## PO adsorbed on Si-terminated IrSi(011) (axes b < a < c)
rev-vdW-DF2 results
shortest bond from adsorbate O to surface Si: 1.72 Å
shortest bond from adsorbate P to surface Ir: 2.32 Å
shortest bond from adsorbate P to surface Si: 2.68 Å
O-P bond length within the adsorbate: 1.68 Å